Calculated properties

compound & space group & case & theory & heat of formation [eV atom⁻¹] & experimental value \\
\hline
ordered Sn0.5Ge0.5Te & R3m & - & DFT-r2SCAN & -0.15 & - \\
GeMoN4 & R3m & - & DFT-r2SCAN & -0.03 & - \\
NdLuSc2O6 & Ibca & - & DFT-r2SCAN & -3.73 & - \\
C40 titanium disilicide & - & - & DFT-r2SCAN & -0.50 & TiSi2 (Fddd): formation enthalpy -42.9 kcal/mol (298 K) \\
Ta9W & Cmme & - & DFT-r2SCAN & -0.01 & - \\
MgSn2WO6 & R3 & - & DFT-r2SCAN & -2.08 & - \\
TiV2O7 & Cc & - & r2SCAN+U+rVV10 & -2.57 & - \\
Ca2Hg11Pb5 & P3m1 & - & DFT-r2SCAN & -0.18 & - \\
ScMg6Ti2C & P-3m1 & - & DFT-r2SCAN & -0.21 & - \\
CuCd & Pm-3m & - & r2SCAN+rVV10 & 0.05 & - \\
K2Nd3Te2Se2S & R3m & - & r2SCAN+rVV10 & -1.92 & - \\
Cs6Rb2AuTl6In5 & R-3c & - & r2SCAN+rVV10 & -0.27 & - \\
Li2VHO2 & P-3m1 & - & DFT-r2SCAN & -1.85 & - \\
LaCuO3 & Cmcm & without spin polarization & r2SCAN+U & -2.17 & - \\
Sr3Lu4O9 & P2/m & - & r2SCAN0 & -3.40 & - \\
1T-ZrSe2 & P-3m1 & - & r2SCAN+rVV10 & -1.57 & - \\